Calculated properties

Formula & Space group & System & Method & Remark & Result \\
\hline
TiNbWRu & Pmmm & neutral W vacancy, 32-atom cell & DFT (LDA) & - & near-Fermi-level density of states (DOS, window half-width ≈ 0.4 eV) 0.686 states/eV per atom \\
Fe$_{2}$CuGa$_{3}$ & P4/mmm, tetragonal & - & BEEF-vdW & - & near-Fermi-level density of states (DOS, window half-width ≈ 0.4 eV) 0.863 states/eV per atom; spin polarization near the Fermi level -33.81 %; largest atomic spin magnetic moment 0.416 Bohr magnetons \\
Pt5Al3 & Pbam & Tl substituting for Al (next to 2 Al and 10 Pt), 1 in 12 & r²SCAN+rVV10 & - & near-Fermi-level density of states (DOS, window half-width ≈ 0.4 eV) 0.273 states/eV per atom \\
IrRhZnSi & F-43m & neutral Si-on-Ir antisite, 64-atom cell & DFT-r2SCAN & - & near-Fermi-level density of states (DOS, window half-width ≈ 0.4 eV) 0.417 states/eV per atom \\
MgAgZn$_{2}$Se$_{4}$ & I$\bar{4}$2m, tetragonal & Au-for-Zn substitution, 1 in 8 & DFT-HSE06 & - & near-Fermi-level density of states (DOS, window half-width ≈ 0.4 eV) 0.443 states/eV per atom \\
CaRu$_{2}$C$_{2}$ & I4/mmm, tetragonal & neutral Ca antisite on the Ru site, 25-atom cell & DFT-PBEsol & - & near-Fermi-level density of states (DOS, window half-width ≈ 0.4 eV) 0.397 states/eV per atom \\
SrPtGa$_{3}$ & I4mm, tetragonal & Au-for-Pt substitution, 1 in 5 & r²SCAN+SOC & - & near-Fermi-level density of states (DOS, window half-width ≈ 0.4 eV) 0.390 states/eV per atom \\
ScZrPd$_{6}$ & P4/mmm, tetragonal & - & DFT-PBEsol & doubtful: the average over energy may be far from the value at the Fermi level itself, and can even change the other way & near-Fermi-level density of states (DOS, window half-width ≈ 0.4 eV) 0.369 states/eV per atom \\